Calculated properties

Crystal & Space group & System & Functional & Remark & Result \\
\hline
InGaN2 & Pmc21 & - & DFT-PBEsol & - & hole mass (harmonic mean over directions) 0.179 m_e \\
Zn4ZrSb2As2 & P4/mmm & - & DFT-r2SCAN & - & density of states within about 0.2 eV of the Fermi level 0.279 states/eV per atom \\
CuFeC2O6 & R-3 & - & MACE-MPA-0 (machine-learned potential) & without LO-TO splitting & highest zone-center phonon frequency 1315 cm-1 \\
Tl2LiSbI6 & Fm-3m & - & DFT-HSE06 & - & calculated band gap 2.27 eV \\
MgZnO2 & R-3m & -4.5% biaxial strain in the (0001) plane & BLYP & - & volume 9.5 Å³/atom \\
Al4P2AsSb & Amm2 & - & PET-OMat-S (machine-learned potential) & - & shear modulus (Hill average) 37.10 GPa; Young's modulus (Hill average) 93.98 GPa; Poisson's ratio (Hill average) 0.267; Vickers hardness (empirical estimate) 5.602 GPa; longitudinal speed of sound in a polycrystal 6.021 km/s; transverse speed of sound in a polycrystal 3.397 km/s \\
WZrS2Te2 & P-6m2 & on the lattice of WReS2Te2 & r2SCAN+D3(BJ) & - & density of states within about 0.2 eV of the Fermi level 0.602 states/eV per atom \\
Sn5C4Ge & R3m & at 5 GPa & AM05 & - & volume 17.5 Å³/atom \\
ScPbPBr2 & P-6m2 & on the lattice of ScPbPI2 & r2SCAN+rVV10 & - & calculated smallest direct gap 1.338 eV \\
LaBiAl2O6 & I-42m & +3.6% biaxial strain in the (001) plane & MACE-MPA-0 (machine-learned potential) & - & energy relative to the unstrained cell 22.38 meV/atom; mean in-plane stress, positive in tension 8.368 GPa \\
ScBN2 & P-6m2 & - & rev-vdW-DF2 & - & density 2.293 g/cm³; mean distance to the nearest neighbour 1.828 Å; lattice constant a 3.165 Å; lattice constant c 6.993 Å; mean distance from the Sc site to its 3 nearest neighbours 1.828 Å \\
ZrGeTe & P4/nmm & - & DFT-PBE & without LO-TO splitting & highest zone-center phonon frequency 227 cm-1 \\